According to r2SCAN+D3(BJ)-ATM, orthorhombic GaInTiZn (space group Pmmm, #47) has a ΔE_f of -0.28 eV/atom.
According to PBEsol, orthorhombic BiCaMgSbSr (space group Cmc21, #36) has a ΔE_f of -0.89 eV/atom.
At the PET-OMat-S (machine-learned potential) level, orthorhombic CdHgS3Zn (space group Pmm2, #25) shows a ΔE_f of -0.52 eV/atom.
According to PET-OMat-S (machine-learned potential), orthorhombic In3La4Ni (space group Pmm2, #25) has a ΔE_f of -0.40 eV/atom.
At the LDA level, tetragonal Ca2F2OSe2Zn2 (space group I4/mmm, #139) (remark: doubtful: it includes the strain energy of another functional's geometry) shows a ΔE_f of -2.26 eV/atom.
At the BEEF-vdW level, MoSi2-type Zr2Pd (space group I4/mmm) shows a ΔE_f of -0.47 eV/atom.
According to PET-OMat-S (machine-learned potential), Sc3Pd2Ga (space group P4/mmm) has a ΔE_f of -0.81 eV/atom.
At the N12 level, monoclinic Be2BiP3Si2 (space group C2, #5) shows a ΔE_f of -0.10 eV/atom.